* sphalerite ZnTe, substitutional tungsten impurity at the zinc site: DD-RSH-CAM nearest-neighbour W–Te distance, charge state +2 2.63 angstrom, W dopant offset from the lattice site at q = +2 0.08 angstrom, nearest-neighbour W–Te distance, charge state +1 2.66 angstrom, W dopant offset from the lattice site at q = +1 0.12 angstrom, nearest-neighbour W–Te distance, charge state 0 2.69 angstrom, W dopant offset from the lattice site at q = 0 0.03 angstrom